First-principles data

We ran HISS on the (110) tetragonal SrMg4 surface (#87) (film 10.2 angstroms in thickness) (remark: doubtful: it includes the strain energy of another functional's geometry) and found that its surface energy σ is 0.66 J/m². When the (110) surface of rock-salt GaTe (Fm-3m) (8.2 Å film) is calculated with r²SCAN, the mean NN distance is 2.775 Å, the extent of the slab's atomic coordinates along the surface normal is 6.924 Å and the min. internuclear distance is 2.756 Å. We ran N12 on monoclinic V2CuNi (#12) and found that its computed VBM–CBM gap is 0.00 eV. We ran HSE12 on orthorhombic Fe3Co2NiGe3 (#38) and found that its computed VBM–CBM gap is 0.00 eV. We ran SOGGA on the (110) orthorhombic Ag2ZnF5 surface (#63) (film 8.0 angstroms in thickness) and found that its mean density of states in a window of roughly ±0.2 eV centred on EF is 0.666 states/eV per atom. When the (10-10) surface of LiSnS2 (R-3m) (5.4 Å film) is calculated with HSE (remark: doubtful), the WF is 4.88 eV. We ran HSE on V3Mo3Si2 (R32) and found that its average volume per atom is 13.4 Å³/atom. When V substituting for Ge in diamond-cubic Ge (Fd-3m) (1 in 54) is calculated with GGA-PBEsol (remark: doubtful: the moment doesn't fit the electron count, so bands are partly filled on this k-mesh), the mean density of states in a window of roughly ±0.4 eV centred on EF is 0.146 states/eV per atom, the spin polarisation near the Fermi level is 23.14 %, the net magnetic moment of the simulation cell (spin only) is 1.856 Bohr magnetons and the largest local spin magnetic moment μ_spin is 1.583 Bohr magnetons.